Computed values

zirconium rhenium phosphide (ZrReP) (Pnma, orthorhombic) by r²SCAN => calculated VBM–CBM gap 0.00 eV
Ba-Cu-Al compound BaCu2Al3 (Cmcm, orthorhombic) by r2SCAN+rVV10 => calculated VBM–CBM gap 0.00 eV
Mg2Al2Te2S3 (P-3m1, trigonal) by r2SCAN+rVV10 => calculated VBM–CBM gap 2.60 eV
sodium uranium titanium oxide (Na2UTiO6) (P2_1/c, monoclinic) by HSE06 => calculated VBM–CBM gap 3.69 eV